First-principles data

crystal & symmetry & method & volume [Å³ per atom] \\
\hline
TiNiRh4Zn2 & P4/mmm & DFT (r2SCAN) & 13.3 \\
Ba3SrIn & C2/m & DFT (r2SCAN) & 53.1 \\
Au6 Ba12 N1 & R-3 & DFT (r2SCAN) & 41.1 \\
Zr5AuZn4 & P4/mmm & DFT (r2SCAN) & 18.6 \\